SrCoNiP2 [#119]; PBEsol; softest optical mode frequency at q = 0 (negative if unstable) 122.2 cm^-1
Nb4AlC2As(11-20) surface [#187], 4.8 Å thick layer; r²SCAN; DOS near E_F (about ±0.2 eV) 0.584 states/eV per atom